Computed values

CuMn2GeS4 (I-42m) | r2SCAN | ρλ figure of merit along the worst transport axis 562 ×10⁻¹⁶ Ω m² | current spin polarisation P 44 %
hexagonal AlNiYb (P-62m, no. 189) | r2SCAN | ρλ figure of merit along the worst transport axis 21.0 ×10⁻¹⁶ Ω m²
tetragonal Cu2S4Ta (P-42m, no. 111) | r²SCAN+rVV10 | ρλ figure of merit along the worst transport axis 50.4 ×10⁻¹⁶ Ω m² | current spin polarisation P -68 %
orthorhombic CuZr (Pnma, no. 62) | r2SCAN | ρλ figure of merit along the worst transport axis 28.4 ×10⁻¹⁶ Ω m²
PrCr2B6 (Immm) | r2SCAN | ρλ figure of merit along the worst transport axis 25.9 ×10⁻¹⁶ Ω m²
monoclinic Ge2NSSr6 (P21/c, no. 14) | r²SCAN+rVV10 | ρλ figure of merit along the worst transport axis 155 ×10⁻¹⁶ Ω m² | current spin polarisation P -97 %
Na3Pd3In2 (P-62m) | r2SCAN | ρλ figure of merit along the worst transport axis 21.4 ×10⁻¹⁶ Ω m²
hexagonal GePt (P63/mmc, no. 194) | r2SCAN | ρλ figure of merit along the worst transport axis 11.6 ×10⁻¹⁶ Ω m²
orthorhombic NiPdTe3 (Cmc21, no. 36) | r2SCAN | ρλ figure of merit along the worst transport axis 31.4 ×10⁻¹⁶ Ω m²
Ba3Zn4In2 (C2/m) | r2SCAN | ρλ figure of merit along the worst transport axis 49.9 ×10⁻¹⁶ Ω m²
rhombohedral AgPdSc4Zn2 (R-3m, no. 166) | r2SCAN | ρλ figure of merit along the worst transport axis 11.7 ×10⁻¹⁶ Ω m²
monoclinic Cu2Ga5Sc5 (C2/m, no. 12) | r2SCAN | ρλ figure of merit along the worst transport axis 24.8 ×10⁻¹⁶ Ω m²
orthorhombic Ru6Ti5Zr (Immm, no. 71) | r2SCAN | ρλ figure of merit along the worst transport axis 25.9 ×10⁻¹⁶ Ω m²
monoclinic Ag4Ga2Mg2Zn (C2/m, no. 12) | r2SCAN | ρλ figure of merit along the worst transport axis 14.8 ×10⁻¹⁶ Ω m²
hexagonal Cu2Hf3Zn3 (P-62m, no. 189) | r2SCAN | ρλ figure of merit along the worst transport axis 28.5 ×10⁻¹⁶ Ω m²
orthorhombic HfMo6V5 (Immm, no. 71) | r2SCAN | ρλ figure of merit along the worst transport axis 9.22 ×10⁻¹⁶ Ω m²
orthorhombic AlAu2Zn3 (Cmcm, no. 63) | r2SCAN | ρλ figure of merit along the worst transport axis 30.6 ×10⁻¹⁶ Ω m²
Cr2Sb3 (C2/m) | r2SCAN | ρλ figure of merit along the worst transport axis 165 ×10⁻¹⁶ Ω m²
tetragonal Al3Ir (P42/mnm, no. 136) | r2SCAN | ρλ figure of merit along the worst transport axis 277 ×10⁻¹⁶ Ω m²
orthorhombic Ag4Ga2Y (Cmmm, no. 65) | r2SCAN | ρλ figure of merit along the worst transport axis 13.3 ×10⁻¹⁶ Ω m²
tetragonal BiPd8 (I4/mmm, no. 139) | r2SCAN | ρλ figure of merit along the worst transport axis 10.3 ×10⁻¹⁶ Ω m²
monoclinic Au7Pt3 (C2/m, no. 12) | r2SCAN | ρλ figure of merit along the worst transport axis 13.5 ×10⁻¹⁶ Ω m²
trigonal La2Pd6Sn (P-3m1, no. 164) | r2SCAN | ρλ figure of merit along the worst transport axis 23.1 ×10⁻¹⁶ Ω m²
hexagonal AgCu2In3Mg3 (P-62m, no. 189) | r2SCAN | ρλ figure of merit along the worst transport axis 14.1 ×10⁻¹⁶ Ω m²